Calculated properties

A surface Zn atom (bonded to 2 O and F, and to F of the adsorbate; 2.7 Å below the adsorbate-free surface's top heavy atom) beside reacted F2 (split into 2 × F (on Zn)) on wurtzite ZnO(10-10) bearing 11.9 F per nm² after fluorination (adsorbed at an areal density of 0.75/nm²) was studied in r2SCAN ΔSCF on r2SCAN+rVV10 geometries (remark: its lab check passed, but had no case like this; the surface is metastable, as it has a lower form; other products may be lower), where its Zn 2p3/2 BE shift from the substrate signal equals 0.89 eV, its initial-state contribution to the substrate-referenced zinc 2p3/2 binding-energy shift equals 0.36 eV and its final-state contribution to the Zn 2p3/2 core-level shift relative to the substrate peak equals 0.53 eV.